Compound	Space group	Functional	Result
monoclinic NaCeBrCl4	C2/m	r²SCAN+rVV10	hole mass (at 3° from a) 2.0 m_e; hole mass (along b) 2.6 m_e; hole mass (at 3° from the normal to the ab plane) 30 m_e
orthorhombic KCaAlTe3	Cmcm	r²SCAN+rVV10	hole mass (along a) 0.27 m_e; hole mass (along b) 2.1 m_e
orthorhombic LiPbUS4	Imma	r2SCAN	hole mass (along c) 0.69 m_e; hole mass (along a) 0.92 m_e; hole mass (along b) 5.0 m_e
orthorhombic Rb2BeHfSe4	Fddd	r²SCAN+rVV10	hole mass (along a) 0.59 m_e; hole mass (along b) 0.99 m_e; hole mass (along c) 7.8 m_e
MgAlH5	C2221	r2SCAN	hole mass (along c) 0.93 m_e; hole mass (along a) 0.94 m_e; hole mass (along b) 1.9 m_e
K2CdP2O7	C2/c	r2SCAN	hole mass (at 4° from a) 2.1 m_e; hole mass (along b) 4.4 m_e; hole mass (at 4° from the normal to the ab plane) 6.9 m_e
trigonal Ti3SIBr6	P3m1	r²SCAN+U+rVV10	hole mass (in the ab plane) 4.7 m_e; hole mass (along c) 4.3 m_e
rhombohedral Ba2Be2PuO6	R-3m	r2SCAN	hole mass (in the ab plane) 7.5 m_e; hole mass (along c) 8.1 m_e